With r2SCAN, we obtain for Cu3TaTe2S2 in Cmm2 a formation energy per atom of -0.5 eV per atom.
Calculations on LuAl3C3 in P63/mmc with HSE06 yield a formation energy per atom of -0.4 eV per atom.
Calculations on Mn3TeO6 in R-3 with r²SCAN+U yield a formation energy per atom of -1.8 eV per atom.
Calculations on Li2AgIn in F-43m with r2SCAN yield a formation energy per atom of -0.3 eV per atom.
Calculations on HoCrTeO6 in P-31c with r²SCAN+U yield a formation energy per atom of -2.4 eV per atom.
Calculations on Nb2Cu in Fmmm with r2SCAN yield a formation energy per atom of 0.0 eV per atom.
Calculations on KNdGeS4 in P21 with r²SCAN+rVV10 yield a formation energy per atom of -1.5 eV per atom.
With HSE06, we obtain for RbCO2N4 in C2/c a formation energy per atom of -0.1 eV per atom.